Computed values

compound; space group; system; method; result
ordered Mg0.5Cd0.5S(110) surface; P4/mmm; 8.0 Å thick film; GGA-PBE; electron affinity 4.58 eV
Ta (tantalum); Im-3m; -; GGA-PBEsol; "density of states within about 0.2 eV of the Fermi level 1.354 states/eV per atom; mean Fermi velocity 5.889 10⁵ m/s"